First-principles data

SiBrI2 adsorbed on Mo/Si-terminated tetragonal MoSi2(110) / RPBE//rev-vdW-DF2 (remark: the same calculation in rev-vdW-DF2 missed its lab check; some starts fell apart, so it may be short-lived) / formation energy relative to HBr(g), SiH4(g), HI(g) and H2(g): -3.38 eV
CH2(ads) on CH3-precovered Ru(10-15) with a CH3 areal density of 7.4 × 10^14 cm⁻², supercell area of 1.35 nm² / r2SCAN+rVV10//rev-vdW-DF2 (remark: the same calculation in rev-vdW-DF2 missed its lab check on clean surfaces) / ΔE_form (ref. CH4(g) and H2(g)): 0.97 eV / adsorption energy relative to that on the clean surface (positive = destabilized): 0.66 eV
oxygen interstitial near the heterointerface of an amorphous ZrO2 film on amorphous SiO2, 0.4 Å into the amorphous ZrO2 from interface 1, bonded to 1 O + 1 Zr at charge +2, bonded to 1 Si + 1 Zr at charge -2, Fermi level at the VBM of amorphous ZrO2, against O2 molecules / r²SCAN (remark: one site in one model; includes a wider rearrangement of the stack; not converged with the cell's size; not checked against measurements) / formation energy (q = +2): 0.66 eV / formation energy (q = +1): 0.48 eV / formation energy (q = 0): 1.09 eV / formation energy (q = -1): 1.79 eV / formation energy (q = -2): 2.25 eV
ZrHCp2Cl adsorbed on Al-terminated D023-ZrAl3(110) / optB88-vdW//rev-vdW-DF2 (remark: the same calculation in rev-vdW-DF2 missed its lab check; some starts fell apart, so it may be short-lived) / formation energy taking Zr(s), CH4(g), HCl(g) and H2(g) as the reference states: 6.10 eV
CF3C(O)CHC(CF)O adsorbed on Al/Cu-terminated η2-CuAl(001) (axes b < c < a) / rev-vdW-DF2 (remark: this method missed its lab check) / formation energy relative to H2O(g), CH4(g), HF(g) and H2(g): 6.86 eV
indium interstitial near the heterointerface of an amorphous Al2O3 film on amorphous InGa3Zn2O8, 1.7 Å into the amorphous InGa3Zn2O8 from interface 1, bonded to 5 O at charge +3, bonded to 3 O + 1 Zn at charge +1, Fermi level at the VBM of amorphous InGa3Zn2O8, against tetragonal In / r²SCAN (remark: one site in one model; includes a wider rearrangement of the stack; not converged with the cell's size; not checked against measurements) / formation energy (q = +3): -5.01 eV / formation energy (q = +1): -0.98 eV
oxygen interstitial near the heterointerface of an amorphous HfO2 film on amorphous Al2O3, 1.7 Å from interface 1 on the a-Al2O3 side, q = +2: 2 Al + 1 Hf neighbours, q = -2: 3 Al neighbours, EF = E_VBM(a-HfO2), O2 molecule as reference / HISS (remark: one site in one model; its depth differs with its charge; not checked against measurements) / formation energy (q = -1): 3.90 eV
single-atom O adsorbate on the Ir(100) facet / r2SCAN+rVV10//rev-vdW-DF2 (remark: the same calculation in rev-vdW-DF2 missed its lab check) / ΔE_form (ref. H2O(g) and H2(g)): 0.30 eV